DFT results

| compound | space group | system | functional | remark | result |
|---|---|---|---|---|---|
| polar orthorhombic HfO2 | - | Al_i diffusion, q=+1 | CCSD(T) embedded in RPA+ | The region's orbitals weren't clearly set apart from the rest in both structures, so the two regions may not be alike; this method missed its lab check | [0 0 1] migration barrier 2.13 eV |
| orthorhombic ZrGe2 | Cmcm | Ge_i diffusion, path: the easiest | r2SCAN on a learned potential's paths | - | barrier height for migration 0.58 eV |
| zinc blende GaSb | - | He_i diffusion, q=0 | r2SCAN | - | energy barrier for three-dimensional migration 0.58 eV |
| β-Ga2O3 | - | Pt_i diffusion, q=+2 | RPA+ on HSE06's orbitals | this method missed its lab check | [0 1 0] migration barrier 1.41 eV |